β-ZrF4(100), reaction Zr* + 4 F* + HNMe2(g) → Zr vacancy + ZrF3(NMe2)(g) + HF(g) at a top Zr atom (originally bonded to 6 F), 1.54 nm² cell by RPBE//r2SCAN+rVV10 (remark: r2SCAN+rVV10 missed its lab check on which materials etch) → total reaction energy per atom removed 1.85 eV
AlF3 (amorphous), reaction Al* + 3 F* + 3 HCl(g) → Al vacancy + AlCl3(g) + 3 HF(g) at a top Al atom (originally bonded to 5 F), 1.39 nm² cell by ωB97M-V//r2SCAN+rVV10 (remark: r2SCAN+rVV10 missed its lab check on which materials etch; one site of one small amorphous model) → total reaction energy per atom removed 4.86 eV